(111) surface of iridium with 25% of its fcc hollows occupied by oxygen in a 2×2 superstructure, surface Ir atom (bonded to 9 Ir, and to N of the adsorbate; 1.0 Å below the adsorbate-free surface's top heavy atom; one of 2 alike) beside intact adsorbed Sn(NMe2)4, surface concentration Γ = 0.98 nm⁻² / r2SCAN+rVV10 (remark: partly dissociated, with a bond stretched by over 18%) / shortest Ir-Ir bond distance: 2.69 Å / longest Ir-Ir bond distance: 2.84 Å / r(Ir_surf–N_ads): 2.15 Å